Simulation summary

| Formula | Case | Method | Remark | Free energy of the pre-reaction complex with respect to the isolated reactants at 25 °C [kJ/mol] | ΔGTS relative to the free reactants for Sc–O bond scission at 25 °C [kJ/mol] | ΔG(separated reactants → product complex) at 25 °C [kJ/mol] |
|---|---|---|---|---|---|---|
| aqueous Sc-O scission with OH⁻ as the etching species (ScF₂(H₂O)-OSc(OH)₂(H₂O) cluster for Sc₂O₃) | with 3 extra water molecules treated explicitly, 1 mol L⁻¹ etchant, via hydrolysis | r²SCAN-D4/SMD//B3LYP-D4 | this method missed its lab check; includes the metal's uptake of water; the metal may hold too few waters; forms with a further bridge, which can be much lower, were left out | -106.3 | -60.5 | -69.6 |